clean (110) surface of InAs, reaction As2(g) → As2* (adsorption of a growth species), 1.57 nm² slab cell by rev-vdW-DF2//r2SCAN+rVV10 (remark: not checked against measurements; includes a rearrangement of the surface) → adsorption energy E$_{ads}$ (negative if bound) -1.13 eV